{"formula": "gas-phase dissociation GeMe2(OH)2 → GeMe(OH)2 + CH3", "xc": "B2GP-PLYP-D3(BJ)//ωB97X-D3(BJ)", "remark": "not checked against measurements", "bond dissociation energy (BDE) at 0 K [eV]": 3.39}
{"formula": "adlayer of chd on Ir(211)", "case": "1.09 nm² cell, chd: 1,3-cyclohexadiene", "xc": "rev-vdW-DF2", "Φ at 0.9 adsorbates per nm² [eV]": 4.59, "adsorbate Bader charge, averaged over the adlayer, at 0.9 adsorbates/nm² [e]": -0.03, "Φ at 1.8 adsorbates per nm² [eV]": 4.07, "adsorbate Bader charge, averaged over the adlayer, at 1.8 adsorbates/nm² [e]": -0.10, "Φ at 2.7 adsorbates per nm² [eV]": 3.77, "adsorbate Bader charge, averaged over the adlayer, at 2.7 adsorbates/nm² [e]": -0.16}
{"formula": "amorphous SiO₂ with 4.1×10¹⁴ OH/cm²", "case": "reaction O-[C5H15N2Si]* + Ru(EtCp)2 → O-Ru(EtCp)* + [C5H15N2Si]EtCp (Ru(EtCp)2 = bis(ethylcyclopentadienyl)ruthenium) at a full inhibitor layer of tris(dimethylamino)(methyl)silane (bound by SiMe(NMe2)3 + H* → SiC5H15N2* + C2H7N; 1.4 per nm²), less one molecule per cell,, simulation cell cross-section 1.45 nm²", "xc": "ωB97M-V//r2SCAN+rVV10", "remark": "not checked against measurements; from a constrained structure, not a true saddle; one patch of a glass that a learned potential made; the slab has a lower form", "ΔE‡ relative to the separated reactants [eV]": 4.21, "activation barrier from the adsorbed state [eV]": 5.46}
{"formula": "hexagonal gallium mononitride", "case": "nitrogen interstitial next to an aluminum-on-gallium substitution (Nᵢ–Al_Ga), charge -1, C1 symmetry, local vibrational mode: the 2nd highest of 8", "xc": "HSE06 at r2SCAN's lattice", "harm. freq. [cm-1]": 818}
{"formula": "gallium monoarsenide", "sg": "F4̄3m", "case": "Fe_Ga at the (111) extrinsic stacking fault, q = 0", "xc": "r2SCAN (VASP)", "ΔV_rel at a site remote from the fault plane [Å3]": -0.9}
{"formula": "InGaZnO₄ (amorphous, quench rate = 270 K/ps)", "case": "O atom (bonded to 2 In and 2 Zn at 1.97 to 2.20 Å), quenched, defect-free, sample ID 5", "xc": "DFT-r2SCAN", "remark": "such values missed their lab check; a learned potential made the glass", "¹⁷O quadrupolar coupling constant C_Q [MHz]": -2.56, "asymmetry parameter η of the electric field gradient tensor": 0.85}
{"formula": "CHCHCHC(CH)CHC adsorbed on Ru(0001) precovered with 2.0 CN per nm²", "case": "1.02 nm² cell", "xc": "rev-vdW-DF2", "q_ads (Bader) [e]": -1.31, "ΔΦ (after minus before adsorption) [eV]": -0.73, "maximum harmonic vibrational wavenumber of the adsorbate [cm-1]": 3058}
{"formula": "monoclinic (P21/c) ZrO2 with Ga on 6.25% of the cation sites and F on 3.12% of the anion sites", "case": "stress-free, one quasi-random Zr30Ga2O62F2 cell", "xc": "r2SCAN+rVV10", "remark": "not checked against measurements", "min(a_pc, b_pc, c_pc) [Å]": 5.136, "intermediate pseudocubic lattice constant [Å]": 5.180, "longest pseudocubic lattice parameter [Å]": 5.335}
{"formula": "amorphous oxide with a metal composition of In:Ga:Zn = 1:1:4", "case": "Zn atom (neighbours O at 1.96, 2.00 and 2.07 Å; nearest metal Zn at 2.71 Å; 1.64 Å from the defect) with the most spin in its sphere at an O vacancy (charge +1; the missing O was bonded to 1 In and 2 Zn; nearest metals Zn at 1.6 Å, Zn at 1.7 Å, Zn at 2.7 Å, In at 3.0 Å and In at 3.1 Å)", "xc": "LAK on r2SCAN geometries", "remark": "a learned potential made the glass; it may ionize in a larger cell; this form is never the stable one in HSE06", "s-projected atomic spin population (PAW sphere) [electrons]": 0.080, "p-orbital spin population in the atom's PAW sphere [electrons]": 0.062, "on-site d spin population (PAW sphere) [electrons]": -0.001}
{"formula": "Si–Sn oxidation by H₂O₂(aq) in SiGeSn modeled as the SiF₃-SnH₃ cluster", "case": "multistep oxidation in 1 M etchant with 3 extra explicit solvent waters", "xc": "LC-ωPBE-D3(BJ)/SMD//B3LYP-D4", "remark": "this method missed its lab check", "complexation free energy at 25 °C (reactant complex minus separated reactants) [kJ/mol]": 29.9, "ΔG at 25 °C from the separated reactants to the first transition state (Si–O bond formation with hydrogen transfer) [kJ/mol]": 33.8, "free energy of the adduct intermediate relative to the isolated reactants at 25 °C [kJ/mol]": 29.3, "relative Gibbs energy of TS2 at 25 °C (forming Sn–O, breaking Si–Sn and O–O, transferring H, separated reactants = 0) [kJ/mol]": 76.2, "Gibbs energy ΔG of the post-reactive complex relative to the reactants at infinite separation (25 °C) [kJ/mol]": -458.4}
{"formula": "gas-phase reaction Ti(NEtMe)4 + H2 → TiH(NEtMe)3 + HNEtMe", "xc": "transition-state theory on ωB97M(2)//PBE0-D3(BJ)", "remark": "not checked against measurements", "lg(k′/s⁻¹) at 200 °C and 100 Pa coreactant partial pressure, pseudo-first-order": -10.2, "lg(k′/s⁻¹) at 300 °C and 100 Pa coreactant partial pressure, pseudo-first-order": -7.9, "lg(k′/s⁻¹) at 400 °C and 100 Pa coreactant partial pressure, pseudo-first-order": -6.3}
{"formula": "C", "sg": "Fd-3m", "case": "Mn on C's site, charge +1, 2 unpaired electrons, no free-carrier scattering, 1e20 defects/cm³", "xc": "PBEsol (partly with r2SCAN force constants) + T-matrix and Boltzmann transport", "remark": "the same calculation in r2SCAN missed its lab check on dopants that give free carriers; leaves out scattering by the defect's spin or reorientation; from a small supercell, whose images affect the defect strongly", "phonon thermal conductivity at 300 K with the defect's mass mismatch but unchanged force constants [W/m-K]": 689, "phonon thermal conductivity at 300 K with defect-induced force-constant changes but no mass difference [W/m-K]": 739}
{"formula": "O_Ta in ε-TaN(101̄1) (N termination, site depth 0.6 Å)", "case": "O shifts off the site during geometry optimization", "xc": "rev-vdW-DF2", "remark": "this method missed its lab check on pure metals; metastable, as the impurity lies over 1 eV lower away from the site; reference state: metastable, as a structure with a displaced host atom lies over 1 eV lower", "segregation energy E_seg with respect to the same type of site at a depth of 3.7 Å (negative if this site is favoured) [eV]": -2.57}
{"formula": "bare Cu(111) versus methylated amorphous SiO2 (a model of SiOCH), with 2.8 Si-CH3 and 1.4 OH per nm²", "case": "initial uptake of methoxo(methyl)bis(methylcyclopentadienyl)hafnium with no inhibitor, precursor at 10 Pa", "xc": "transition-state theory on r2SCAN+rVV10 (no better than guessing on published processes)", "remark": "this method missed its lab check on sticking probabilities; first steps on ideal surfaces, not a film's selectivity; one patch of a glass that a learned potential made; the limits are for a further step that takes 1 s or no time; the slab may have a lower form; this approach missed its lab check on selectivity; uptake on Cu(111) may be too high", "lower bound on the orders of magnitude by which uptake is faster on Cu(111) than on SiOCH at 150 °C": -2.7, "lower bound on the orders of magnitude by which uptake is faster on Cu(111) than on SiOCH at 250 °C": -2.3, "lower bound on the orders of magnitude by which uptake is faster on Cu(111) than on SiOCH at 350 °C": -1.7, "upper limit of the common logarithm of the uptake rate on Cu(111) divided by that on SiOCH, 150 °C": 2.4, "upper limit of the common logarithm of the uptake rate on Cu(111) divided by that on SiOCH, 250 °C": 2.7, "upper limit of the common logarithm of the uptake rate on Cu(111) divided by that on SiOCH, 350 °C": 2.5}
{"formula": "the reaction Ti(CH3)(Cp)* → Ti(Cp)* + CH3* on Si-terminated C49-TiSi2(021) (axes a < c < b)", "xc": "rev-vdW-DF2", "remark": "this method puts whole depositions too far uphill", "surface reaction energy ΔE, each adsorbate in its own cell [eV]": -1.25}
{"formula": "hydrogen transfer to the surface (AlH(CH₃)₂* → Al(CH₃)₂* + H*) on θ-CuAl₂(001) with Al termination and an initial Cu adatom density of 21.9 nm⁻²", "case": "cell cross-section 1.46 nm^2", "xc": "optB88-vdW//rev-vdW-DF2", "remark": "this method puts whole depositions too far uphill; the surface itself rearranges; the layer rearranges into a lower form than its reference; it may split as it lands; an adsorbed state may be short-lived; the layer has a lower arrangement that the search missed; the layer is metastable; the products may have a lower form, or attract", "surface reaction energy ΔE, each adsorbate in its own cell [eV]": 1.19}
{"formula": "cobalt metal", "sg": "P6₃/mmc", "case": "(0001) cleavage through a layer of substitutional Te on Co sites, 4.78 Te atoms/nm² (1 per 4 primitive surface cells), charge-neutral supercell, cleaved between atomic layers 1.98 Å apart", "xc": "DFT-PBEsol", "remark": "not checked against measurements", "relaxed work of separation W_sep (both surfaces combined) [J/m2]": 3.08}
{"formula": "Ni2Al3", "sg": "P-3m1", "case": "interstitial O", "xc": "RPBE", "remark": "not checked against measurements", "formation energy above that of the most favorable O site, at the Ni-rich extreme where the formation energy of a native defect falls to zero [eV]": 0.46, "formation energy above that of the most favorable O site, at the Al-rich extreme where the formation energy of a native defect falls to zero [eV]": 1.35, "defect formation energy relative to the lowest-energy O site, with chemical potentials halfway between their extremes [eV]": 0.91}
{"formula": "InF₃ (011̄2) surface", "case": "reaction In(CH3)* + F* + CH4(g) → In(CH3)2* + HF(g) at a top In atom (originally bonded to 6 F), 1.17 nm^2 surface supercell", "xc": "ωB97M-V//r2SCAN+rVV10", "remark": "not checked against measurements; a state may be metastable", "energy change on ligand uptake [eV]": 1.77}
{"formula": "an O vacancy in a stack of monoclinic HfO2(010) between Pt(111) electrodes", "case": "4.1 Å from the electrode's outer plane at interface 1, in the monoclinic HfO2, at a site bonded to 3 Hf, 9.4×10¹³ per cm²", "xc": "DFT-HSE06", "remark": "one site in one model; the defect moves or rebonds away from this site; includes another atom's leaving its site; run without spin", "Bader electron transfer from the defect to the electrode": 0.90, "shortest Hf···Hf distance across the vacancy site [Å]": 3.31}
{"formula": "one Zn atom replacing one Si atom 2.7 Å under the Si-terminated (011) face of IrSi", "case": "axes chosen so that b < a < c", "xc": "rev-vdW-DF2", "Zn height above the topmost atoms of the clean surface [Å]": -2.57, "off-site displacement of Zn [Å]": 0.14, "Zn–Ir nearest-neighbour distance [Å]": 2.52, "Zn–Si nearest-neighbour distance [Å]": 2.77, "Bader charge on Zn [e]": 0.49, "maximum host-atom displacement Δr_max [Å]": 0.25}
{"formula": "(2×1)-reconstructed Si(100) surface with one Si–NH₂ and one Si–H per dimer, all Si–NH₂ on the same side of the row", "case": "surface N atom (bonded to 2 H, and to Si of the adsorbate; donating an H bond to Cl, donating an H bond to N; 1.4 Å above the adsorbate-free surface's top heavy atom) beside reacted SiH2Cl2 (split into ClH4NSi (with NH2 from the slab, with no bond to the surface) and Cl (on Si)), θ = 0.85 nm⁻²", "xc": "r2SCAN+rVV10", "remark": "other products may be lower", "internuclear distance of the nitrogen-hydrogen bond [Å]": 1.01, "d(N–Si_ads) [Å]": 1.69, "d(H···N) of the donated H-bond [Å]": 2.39, "d(H···Cl) of the donated H-bond [Å]": 2.57}
{"formula": "interstitial C at the coincidence interface of C54 TiSi2(001) with two sheets of graphene", "case": "one solute atom per 0.59 nm², matched at 1:4 surface cells, rotated by 0.1°, graphene strained by -2.8% and -3.4%, with a the shortest axis and c the longest", "xc": "r2SCAN+rVV10", "remark": "not checked against measurements; an idealized interface, with no sites tried inside the graphene; may not be fully relaxed", "E_seg^FS, interstitial solute from bulk TiSi₂ to the TiSi₂ fracture surface (negative = bound) [eV]": -1.85}
{"formula": "titanium monoaluminide", "sg": "P4/mmm", "case": "free-standing (001) slab, 1.02 nm thick,, indices of the four-atom cell, 5 atomic layers, both faces Al-terminated, 300 K, current along [100]", "xc": "DFT-r2SCAN", "remark": "not checked against measurements", "width-normalized ballistic conductance at ΔE_F = -0.2 eV [G₀/nm]": 10.6, "width-normalized ballistic conductance at ΔE_F = -0.1 eV [G₀/nm]": 10.7, "width-normalized ballistic conductance at ΔE_F = +0.1 eV [G₀/nm]": 6.36, "width-normalized ballistic conductance at ΔE_F = +0.2 eV [G₀/nm]": 4.82}
{"formula": "β-Si₃N₄(0001) surface terminated with 6.0 NH₂ and 6.0 NH per nm²", "case": "gain peak (mostly the antisymmetric deformation of CH3 bonded to C) in the infrared difference spectrum (after less before, reacting groups only, field normal to the surface, 20 cm-1 line width) of the step N-H* + Hf(NEtMe)4 → N-Hf(NEtMe)3* + HNEtMe, supercell cross-section 1.5 nm²", "xc": "r2SCAN+rVV10", "remark": "such values missed their lab check in r2SCAN+rVV10; the product may have lower forms", "harm. freq. [cm-1]": 1493}
{"formula": "MoO₂Br₂ + HCOOH → MoO₂(HCOO)Br + HBr (gas-phase protonolysis)", "xc": "ωB97M-V//ωB97X-D3(BJ)", "remark": "this method missed its lab check on activation energies", "activation enthalpy at 298 K relative to the separated reactants on the singlet surface [kJ/mol]": 34.2}
{"formula": "gas-phase reaction Sn(OMe)4 → SnH(OMe)3 + HCHO", "xc": "PBE0-D3(BJ)", "remark": "not checked against measurements", "ΔH‡_298K for a single step [kJ/mol]": 199.0, "single-step entropy of activation, ΔS‡, at 298 K and 1 bar [J/(mol K)]": -15}
{"formula": "clean W(110)", "case": "reaction HfCp(NMe2)3 → C11H22HfN3* + H* (by C-H scission; HfCp(NMe2)3 = (cyclopentadienyl)tris(dimethylamido)hafnium) at a full inhibitor layer of ethanethiol (bound by EtSH → C2H5S* + ½ H2; 6.1 per nm²), less one molecule per cell,, 1.48 nm² supercell, gas pressure 10 Pa", "xc": "transition-state theory on r2SCAN+rVV10", "remark": "not checked against measurements; with estimated vibrations", "Arrhenius parameter E_a for the rate constant from the adsorbed state at 250 °C [eV]": 0.68, "lg(A/s⁻¹) for the forward reaction of the adsorbed reactant, T = 250 °C": 8.2, "log10 of the first-order rate constant for reaction of the adsorbed species, in s⁻¹, at 250 °C": 1.6, "log10 of the reaction probability at 250 °C": -12.7}
{"formula": "hydrogen-occupied oxygen vacancy (one H) in a-In-Ga-Zn-O, metal atomic ratio In:Ga:Zn = 10:1:1", "case": "defect charge +1, H bridging Ga and In at 1.63 and 2.39 Å respectively, H to nearest O 2.76 Å", "xc": "DFT-r2SCAN", "remark": "a learned potential made the glass; this method's wavenumbers just missed their lab check", "maximum harmonic vibrational wavenumber of H [cm-1]": 1556, "Bader charge of H [e]": -0.47}
{"formula": "wurtzite Al₀.₆₇Sc₀.₃₃N(0001) capacitor with short-circuited Pt(111) electrodes", "case": "8 cation planes thick, ordered alloy with zigzag chains of the rarer cation, at +2% biaxial strain, fcc Pt strained to fit the film, abrupt single-domain model", "xc": "LDA on r2SCAN+rVV10 geometries", "remark": "the same calculation in HSE06 missed its lab check", "conduction-band offset from the electrode Fermi level (P away from the interface) [eV]": 1.27, "electron Schottky barrier height with polarization pointing toward the interface [eV]": 1.35, "hole injection barrier at the electrode from which the polarization points away [eV]": 0.99, "p-type Schottky barrier with polarisation pointing towards the interface [eV]": 0.91}
{"formula": "Heusler YAu₂In", "case": "crystal structure from r2SCAN", "xc": "DFT-PBEsol", "product of bulk resistivity and electron mean free path, ρ₀λ, for constant mean free path [×10⁻¹⁶ Ω m²]": 11.6}
{"formula": "atomic N adsorbed on hydroxylated hexagonal La2O3(0001), with 10.0 OH per nm²", "case": "coverage 0.83 per nm²", "xc": "r2SCAN+rVV10", "remark": "one of several forms of this termination; the surface is metastable, as it has a lower form; a bond of the surface opens", "shortest N(adsorbate)-La(surface) bond length [Å]": 2.53, "shortest N(adsorbate)-O(surface) bond length [Å]": 1.33}